DFT results

1. SnTe2 [P63mc], Sb substituting for Te (site 1 of 2), 1 in 16: optB88-vdW density of states within about 0.4 eV of the Fermi level 0.619 states/eV per atom
2. Hf2Sn2S3Se5 [P3m1], Bi substituting for Se (site 3 of 5), 1 in 15: DD-PBE0 (remark: doubtful) net spin moment of the cell 0.000 μB, largest spin moment on one atom 0.000 μB
3. YRh4Ga2Al [R-3m], (10-10) surface, 6.2 Å film: PBEsol calculated band gap 0.00 eV
4. CsGeBiBr6 [P312], (11-20) surface, 14.5 Å film: PBEsol surface energy 0.13 J/m²
5. ordered In0.5Ga0.5S0.5Te0.5 [Pm], bismuth-on-tellurium substitution (Bi_Te) (4-fold site), 1/8 substitution: PBEsol (remark: doubtful: the moment doesn't fit the electron count, so bands are partly filled on this k-mesh) calculated widest gap near the Fermi level 0.453 eV, calculated gap between filled and empty levels 0.000 eV
6. barium lanthanum tantalum oxide (Ba2LaTaO6) [C2/m]: r²SCAN shear modulus (Hill average) 45.94 GPa, Young's modulus (Hill average) 123.5 GPa, Poisson's ratio (Hill average) 0.344, longitudinal speed of sound in a polycrystal 5.218 km/s, transverse speed of sound in a polycrystal 2.547 km/s, elastic Debye temperature 336.7 K
7. La2Ni3Ge [P-6m2], (11-20) surface, 6.1 Å film: r²SCAN density of states within about 0.2 eV of the Fermi level 1.120 states/eV per atom
8. ScSeCl, neutral chlorine antisite on the selenium site (Cl_Se) in a sheet, 36 atoms per supercell, pure elements as reference: MS-PBEl (remark: doubtful: it includes the strain energy of another functional's geometry) formation energy 0.29 eV
9. ruthenium silver bismuth oxide (RuAgBi2O6) [R3], neutral hydrogen interstitial defect (H_i), 30 atoms per supercell, pure elements as reference: PET-OMat-S (machine-learned potential) formation energy -0.58 eV
10. potassium vanadium bromide (K2VBr6) [Fm-3m], (111) facet, thickness t = 11.7 Å: r²SCAN+D3(BJ)-ATM net magnetic moment 0.11 μB per atom
11. Ti5In4 [I4/mmm], (110) surface, 21.4 Å film: mBEEF work function 4.57 eV
12. lanthanum ruthenium palladium silicide (LaRuPdSi2) [I-4m2], barium-on-lanthanum substitution (Ba_La), 1/9 substitution: PET-MAD-S 1.6 (machine-learned potential) substitution energy 1.53 eV